DFT results

zincblende cadmium(II) telluride, Cd-site Zn (Zn(Cd)), charge 0, atom: Cd with 4 Te at 2.84 to 2.85 Å, 4.6 Å from the defect
functional: HSE06 ΔSCF on r²SCAN geometries
remark: such values missed their lab check, which had only other elements
Cd 3d core-level shift relative to the perfect crystal: 0.01 eV

zincblende indium monophosphide (space group F-43m, cubic), complex of In-site Si and In-site Cd (Si(In)–Cd(In)), charge 0, atom: Cd with 4 P at 2.54 to 2.61 Å, part of the defect
functional: PBEsol ΔSCF on r²SCAN geometries
remark: such values missed their lab check, which had only other elements; one k-point can split like atoms by about 0.3 eV
Cd 3d core-level binding energy shift relative to substitutional Cd on the In site in charge state -1: 0.30 eV